We ran r2SCAN on Y substituting for La in La3IrIn3Sn2 (space group P-62m) (11.1% Y) and found that its a-axis lattice constant is 7.757 Å, its length of lattice vector c is 4.587 Å, its average nearest-neighbor distance at the 11-coordinate dopant site is 3.397 Å and its per-atom volume change ΔV/V0 is -1.123 %. We ran r2SCAN on PdSnTe4 (space group #10) and found that its a-axis lattice constant is 5.617 Å, its cell length b is 4.170 Å and its length of lattice vector c is 7.203 Å. We ran r2SCAN on C-site N (next to 3 Ta and 3 Ti) in C3TaTi2 (space group #164) (1 of 12 replaced) and found that its a-axis lattice constant is 3.096 Å, its length of lattice vector c is 7.549 Å, its average nearest-neighbor distance at the 6-coordinate dopant site is 2.213 Å and its per-atom volume change ΔV/V0 is -0.423 %. We ran r2SCAN on Co2Ni5Pt5 (space group #12) and found that its a-axis lattice constant is 11.30 Å, its cell length b is 3.654 Å and its length of lattice vector c is 8.348 Å. We ran r2SCAN on In-site Sn (site 2 of 5) in As2GaIn5Sb4 (space group #8) (1 of 15 replaced) and found that its a-axis lattice constant is 19.54 Å, its cell length b is 4.519 Å, its length of lattice vector c is 8.947 Å, its average nearest-neighbor distance at the 4-coordinate dopant site is 2.801 Å and its per-atom volume change ΔV/V0 is 0.646 %. We ran r2SCAN on Pb12Sn4Se4AsTe11 (space group R3m) and found that its a-axis lattice constant is 8.962 Å and its length of lattice vector c is 44.65 Å. We ran PBEsol on U-site Sr in Cu2Si2U (space group #139) (1 of 5 replaced) and found that its a-axis lattice constant is 3.956 Å, its length of lattice vector c is 9.837 Å, its average nearest-neighbor distance at the 16-coordinate dopant site is 3.108 Å and its per-atom volume change ΔV/V0 is 1.911 %. We ran PBEsol on Rh-site Ni in Rh3W (space group #194) (1 of 18 replaced) and found that its a-axis lattice constant is 5.425 Å, its length of lattice vector c is 4.317 Å, its average nearest-neighbor distance at the 12-coordinate dopant site is 2.670 Å and its per-atom volume change ΔV/V0 is -0.798 %.